Formula	System	Method	Remark	Result
otherwise H-covered Si(001)-2×1 with unrebonded SB steps	reaction GeH3* + H* → GeH2* + H2(g) (elimination from an adsorbed fragment; the group's H leaves with the other site's H) at two neighbouring atoms of a step's edge (Si-GeH3 and Si-H), 4.73 nm² cell	r2SCAN+rVV10	-	change in activation barrier due to zero-point energy -0.13 eV
hydroxylated α-cristobalite SiO₂(101) (4.9 OH/nm², single silanols)	etch step (*O)3Si(OH) + HCOOH(g) → (*O)2Si(OCHO)(OH) + *OH (HCOOH breaking the Si-O back bond), A_cell = 1.63 nm²	r2SCAN+rVV10	-	ZPE correction to E_a (adsorbed state → TS) -0.02 eV; ZPE correction to E_TS (referenced to the separated reactants) 0.04 eV; zero-point contribution to the adsorption energy of the reactant 0.06 eV; ZPE correction to the reaction energy (separated reactants → product) 0.05 eV
Si0.5Ge0.5(100)-(2×1), with one F on each dimer atom	etch step F(g) → F (on its neighbour Ge), with none of the surface's bonds parted (the first reaction of F• near the Ge-Ge back bond of (*Ge)GeF3; once the site has reacted with 2 F2), 1.22 nm² cell	r2SCAN+rVV10	its electronic state is in doubt; one random arrangement of the alloy; the etchant has already bound at the start; the saddle may be that of another motion	ΔZPE‡ (relative to the start of the reaction path) -0.03 eV; ZPE(TS) − ZPE(separated reactants) 0.02 eV